DFT results

According to r²SCAN+rVV10, Pm-3n Nb3Pt(111) on Pmn21 Cu3PSe4(010) (remark: this method failed a lab check: work of separation) has a work of separation of 3.32 J m⁻².